crystal; symmetry; case; method; remark; result
hexagonal ZnO; P6_3mc; Sn_Zn at a c-type screw threading dislocation, b = [0001], line direction [0001], lowest-energy core found, one defect every 10.4 Å along the line; r²SCAN; -; "nearest-neighbour distance of Sn in the bulk, charge state +2 1.97 Å; Löwdin atomic charge on Sn in the bulk (q = +2) 1.56 e"
Au; Fm-3m; Sn on Au's site at the 1/2⟨110⟩ 60° dislocation, Burgers vector 1/2⟨110⟩, line along ⟨110⟩, glide plane (111), one defect per 8.7 Å of line; PBEsol; -; "Sn nearest-neighbour distance at the dislocation core 2.82 Å; q_Löwdin(Sn) at the dislocation core -0.66 e; distance r from the core center, most stable site 5.2 Å; ΔV/V (Voronoi) of its most favorable site in the clean core 4.1 %"
Pt; Fm-3m; Sn on Pt's site at the 1/2⟨110⟩ 60° dislocation, Burgers vector 1/2⟨110⟩, line along ⟨110⟩, glide plane (111), one defect per 8.3 Å of line; PBEsol; -; "Sn nearest-neighbour distance at the dislocation core 2.68 Å; q_Löwdin(Sn) at the dislocation core -0.20 e; distance r from the core center, most stable site 2.2 Å; ΔV/V (Voronoi) of its most favorable site in the clean core 7.7 %"
Sn_i in amorphous TiO2; -; q = +2, average of the lowest-energy sites of the cells; r²SCAN; "this method missed its lab check; a learned potential made the glass"; first-neighbour distance of the Sn atom 2.15 Å
cubic C; Fd-3m; Sn substituting for C at the Lomer dislocation, Burgers vector 1/2⟨110⟩, line along ⟨110⟩, glide plane (001), core structure: 5/7 ring, one defect per 10.1 Å of line; r²SCAN; the crystal between the cell's cores is strongly sheared; "shortest interatomic distance to Sn at the core in charge state 0 1.99 Å; net atomic charge of Sn at the dislocation core from Löwdin population analysis, charge state 0 1.22 e; distance r from the core center, most stable site, charge state 0 1.3 Å; excess Voronoi volume of its most stable site in the clean dislocation core, for charge state 0 29.4 %"